First-principles data

Formula	Symmetry	Case	Functional	Result
TiW	R-3m	-	LDA (VWN)	near-Fermi-level density of states (DOS, window half-width ≈ 0.2 eV) 1.516 states/eV per atom; avg. Fermi velocity vF 3.796 10⁵ m/s
1T-PdSe2	P-3m1	at 3 GPa	PBEsol	near-Fermi-level density of states (DOS, window half-width ≈ 0.2 eV) 0.428 states/eV per atom
NiAuSn8	C222	+2% (001) biaxial strain	LDA	near-Fermi-level density of states (DOS, window half-width ≈ 0.2 eV) 0.429 states/eV per atom; mean in-plane normal stress in the tension-positive convention 2.324 GPa
NbSi3C2Ge2	P3m1	-	rVV10	near-Fermi-level density of states (DOS, window half-width ≈ 0.2 eV) 0.369 states/eV per atom